HISS run on m-HfO₂, W interstitial defect, total magnetic moment 1 μB for q = +5 and 0 μB for q = +4 (remark: the spin is unsure; an unsure charge correction; the host also self-traps holes; such values missed their lab check) finished: vertical emission energy for radiative capture of a hole by the defect in charge state +4 = 1.45 eV, vertical photoionisation energy for hole release from charge state +5 = 3.26 eV
r²SCAN on HSE06 geometries run on wurtzite ZnO [P63mc], In on Zn's site next to N on O's site, charge +1, spin 1/2, about C1 symmetry, nucleus: Zn with 3 O at 1.96 to 1.99 Å and 1 N at 1.98 Å, 1.98 Å from the atom with the most spin (remark: the isotropic part lacks core polarization) finished: isotropic hyperfine coupling constant of ⁶⁷Zn = -18.6 MHz, b(⁶⁷Zn) (hyperfine convention A∥ = a + 2b) = -3.32 MHz
ωB97X-D3(BJ) run on ReF₆ + HN(CH₃)₂ → Re(N(CH₃)₂)F₅ + HF (protonolysis, gas phase) finished: S(TS) − S(separated reactants) at 298 K and 1 bar on the doublet spin surface = -178.0 J/(mol K), change in zero-point energy on going from the free reactants to the doublet transition state = 2.2 kJ/mol
r2SCAN meta-GGA run on wurtzite CdSe (P63mc) with Cl on 6.25% of the Se sites (1.1×10²¹ cm⁻³), periodic array of neutral dopants, at the undoped r2SCAN+rVV10 lattice, no spin-orbit coupling (remark: not checked against measurements) finished: Fermi level position above the conduction band edge of the undoped host in the rigid-band approximation (RBA) at the same electron count = 1.498 eV, density of states at the Fermi energy for a rigid-band model of the pristine host with equal electron density = 2.2e+21 per eV per cm³
r²SCAN+rVV10 run on pristine GaAs(110), etch step *GaF2 + HF(g) → *GaF2-F + H (on 1 As), where F is shared with Ga (HF splitting its H-F bond; once the site has reacted with 2 HF), computational cell spanning 1.35 nm² in the surface plane (remark: charges from the smooth valence density) finished: total Bader charge of the gas-derived atoms in the adsorbed product state = -0.88 e
r²SCAN with half a core hole run on amorphous phase of In-Ga-Zn-O with 3:1:1 cation stoichiometry, O atom (neighbours Ga at 1.89 Å (which has 5 O), Zn at 2.00 Å (4 O), In at 2.09 Å (6 O)), quenched structure 6, no defects, broadening of 1 eV, energy axis shifted so the ZnO peak matches experiment (remark: not checked against measurements; a learned potential made the glass) finished: oxygen K-edge photoabsorption cross section at peak 1 of 3 = 0.91 Mb, σ_peak (O K-edge, 2nd of 3 peaks) = 1.04 Mb, O K-edge absorption cross section at the 3rd of 3 peaks = 0.49 Mb
r²SCAN+rVV10 run on polar o-HfO₂ with 6.25% of the cations replaced by Gd and 1.56% of the O sites left vacant as compensation, +1% biaxially strained (001) film, disorder represented by a single Hf₃₀Gd₂O₆₃ SQS, concerted polarization flip via Pbcm as the oxygens pass between cations from one side of their plane to the other (remark: 4f levels left out) finished: volume per cation at the transition state = 33.17 Å3, calculated bandgap energy (at the transition state) = 3.77 eV
HSE06 on r²SCAN+rVV10 geometries run on centrosymmetric orthorhombic (Pbcn) HfO₂ with Ba dopants on 6.25% of the metal sites and dopant-compensating vacancies on 3.12% of the O sites, +2% biaxial strain relative to the polar phase's (111) plane, lowest-energy orientation for this phase, one Hf₃₀Ba₂O₆₂ SQS cell (remark: not checked against measurements) finished: energy above the polar Pca2_1 film = 22.1 meV per formula unit
PBE0-D3(BJ)//ωB97X-D3(BJ) run on gas-phase protolysis SiH(N(CH3)2)3 + HI → SiHI(N(CH3)2)2 + HN(CH3)2 finished: heat of reaction ΔH at 298 K = -30.6 kJ/mol
r2SCAN meta-GGA run on an extra Y atom in amorphous Cu50Zr50, relaxed from the largest voids, mean over sites (remark: a learned potential made the glass) finished: net Bader charge on Y in the relaxed resting position = 1.36 e, Y Bader volume at the local minimum = 16.2 Å3, μ(Y) at the equilibrium site = 0 μB, equilibrium distance between Y and the closest atom = 2.73 Å
HSE06 ΔSCF on r²SCAN+rVV10 geometries run on pristine p(2×2)-reconstructed Ge(100) with buckled dimers, F atom (bonded to C; one of 6 alike) of intact adsorbed hexafluoroacetylacetone (enol), adsorbed at an areal density of 0.78/nm² (remark: not checked against measurements) finished: F 1s chemical shift relative to F bonded to C in gas-phase Hhfac, mean over 6 alike atoms = -2.30 eV
r²SCAN ΔSCF on r²SCAN+rVV10 geometries run on F/a-Al₂O₃ at 7.2 F atoms nm⁻², surface Al atom (bonded to F and 4 O, and to I of the adsorbate; 1.9 Å below the adsorbate-free surface's top heavy atom) beside intact adsorbed SiH2I2, adsorbed at an areal density of 0.90/nm² (remark: its lab check passed, but had no case like this; one small patch, and a learned potential made the glass; the surface is metastable, as it has a lower form; its calibration, in a metal, may not carry over) finished: BE(Al 2p3/2) relative to E_vac of the surface prior to adsorption (single-line experimental calibration) = 81.78 eV
r²SCAN with half a core hole run on low-density non-crystalline InGaZnO₄ (mass density 5.53 g/cm³), O atom (neighbours Ga at 1.76 Å (which has 4 O), Ga at 1.79 Å (4 O)), quenched structure 5, no defects, broadening of 1 eV, energy axis shifted so the ZnO peak matches experiment (remark: such values missed their lab check; a learned potential made the glass) finished: photon energy at which the O K-edge absorption cross section first reaches 0.25 Mb = 531.83 eV, O K-edge XAS centroid (528–548 eV) = 538.81 eV, position of the 1st of 2 absorption peaks at the O K edge = 534.8 eV, O K-edge absorption peak energy (2nd of 2 peaks) = 536.6 eV
RPBE ΔSCF on r²SCAN+rVV10 geometries run on pristine iridium (111) substrate, C atom (in C2CoNO3; bonded to O and Co) of reacted Co(CO)3(NO) (split into C2CoNO3 (on Ir) and CO (on Ir)), adsorbed at an areal density of 0.98/nm² (remark: not checked against measurements; other products may be lower) finished: C 1s CLS with the bare substrate's work function added, vs. gaseous Co(CO)₃(NO) (C site bonded to O and Co) = -2.77 eV
r2SCAN meta-GGA run on O-substituted 4H-SiC (P63mc, dopant concentration 7.6×10²⁰ cm⁻³, 1.56% of Si positions), periodic array of neutral dopants, hexagonal site beside 4 C, at the undoped r2SCAN lattice, site symmetry m, no SOC (remark: not checked against measurements; another form is close in energy, and other methods may prefer it; other states lie between the host-like edges) finished: calculated doped-minus-undoped band gap difference using the host-like band edges = 0.002 eV
TASK run on an As dangling bond (backed by two Ga and one In) with added OH near the interface of Al2O3 on In0.5Ga0.5As(110), 0.6 Å into the In0.5Ga0.5As from interface 1, the upper (110) face of In0.5Ga0.5As against Al2O3 (remark: one site in one model; shallow levels aren't counted; a lower structure may be missing; the passivant doesn't stay bonded at the defect; the defect moves or rebonds away from this site; its depth differs with its charge) finished: q (E_VBM ≤ E_F ≤ E_CBM, In₀.₅Ga₀.₅As) = -2 e
r2SCAN meta-GGA run on H interstitial at the metastable configuration of the coincidence-lattice interface between Al-terminated θ-CuAl₂(001) and Ta-terminated WC-type TaN(0001), one solute atom per 1.08 nm², with TaN strained 0.1% and -3.7% to fit a 3:15 surface-cell match at 15° rotation (remark: not checked against measurements; an idealized interface, with no sites tried inside the TaN; the clean interface may be only metastable; the fracture surfaces are metastable; the host has moments that may be an artifact; the conductor would break within itself first) finished: surface segregation energy of an interstitial solute from bulk CuAl₂ onto the CuAl₂ fracture surface (< 0 when bound) = -0.91 eV
LC-ωPBE-D3(BJ)/SMD//B3LYP-D4 run on the aqueous cleavage of the Si-H bond of Si-H on the dimer of a nine-atom cage cut from Si(100) and capped with H (a cluster model of silicon) by water (helped by NH3), 3 further explicit waters, etchant at 1 mol/L, an alternative to the lowest path found, associative path (remark: this method missed its lab check) finished: ΔG‡ at 25 °C (maximum rise in G from the reactants or any prior minimum) = 110.8 kJ/mol
r²SCAN+rVV10 run on layered hexagonal (held flat) GaN with Mg on 6.25% of the cation sites and W on 2.08% of the cation sites, stress-free, one quasi-random Ga44Mg3WN48 cell finished: average effective coordination number of Ga = 3.6, average bond length l_av of Ga = 1.946 Å, average effective coordination number of Mg = 4.1, average bond length l_av of Mg = 2.065 Å, average effective coordination number of W = 4.1, average bond length l_av of W = 1.909 Å
transition-state theory with Eckart tunneling on ωB97M-V//ωB97X-D3(BJ) run on gas-phase reaction Rh(Me-amd)(CO) + H₂S → RhH(Me-amd)(SH)(CO), Me-amd: N,N'-dimethylacetamidinate (remark: this method missed its lab check on rates; in ωB97M-V at 300 °C it's limited by collisions, so only an upper bound; overstated, as the saddle lies below the reactants; may be far slower at low pressure) finished: log10(k_∞/k_coll) at 100 °C = 0.0, log10(k_∞/k_coll) at 200 °C = 0.0, log10(k_∞/k_coll) at 300 °C = 0.0, log10(k_∞/k_coll) at 400 °C = 0.0
HSE06 ΔSCF on r²SCAN geometries run on wurtzite AlN [P6₃mc, No. 186], substitutional Hf impurity at the Al site adjacent to a vacancy on the Al sublattice, charge -2, atom: N with 2 Al at 1.80 Å and 1 Hf at 1.93 Å, 1.9 Å from the defect (remark: such values missed their lab check) finished: ΔBE(N 1s) vs. defect-free bulk = -2.10 eV
r²SCAN on r²SCAN+rVV10 geometries run on clean GaN(101̄0) surface, C atom (in C4H10AlO; bonded to H, O and 2 C) of reacted AlMe2(OiPr) (split into C4H10AlO (on Ga and N) and CH3 (on Ga)), adsorbed at an areal density of 1.01/nm² (remark: other products may be lower) finished: atoms-in-molecules (AIM) charge on C in the ground state = 0.49 e, final-state partial charge on C from Bader analysis, including the charge of the core hole = -0.59 e, increase in the adsorbate's Bader electron population with the core hole (an overestimate of the charge transfer) = 0.17
ωB97M-V/SMD//B3LYP-D4 run on second TS in the H₃O⁺-mediated acidic hydrolysis of the Si-Ge linkage of SiH(OH)₂-GeH₃, a SiGe cluster, in water, 3 further explicit waters, etchant at 1 mol/L, direct path with no adduct; at this point: 2 H transfers finished: IAO charge on the central Si atom = 1.69 e, IAO partial charge of the leaving germanium atom = -0.16 e
ωB97X-D3(BJ) run on gaseous NbF4(NHtBu)⁺, doublet, cation of: (tert-butylamido)tetrafluoroniobium (remark: the ion is at best metastable) finished: q_Hirshfeld(Nb) = 1.24 e, per-atom F Hirshfeld charge = -0.16 e, q_Hirshfeld(NHC(CH3)3) = 0.42 e, Hirshfeld spin population on the Nb atom = 0.03, Hirshfeld spin population on each F atom = 0.01, Hirshfeld spin population of the NHtBu ligand = 0.94